DFT results

Calculations on rhombohedral AlGeS [R$\bar{3}$m, No. 166] with r2SCAN+rVV10 yield a compression modulus of 42 GPa.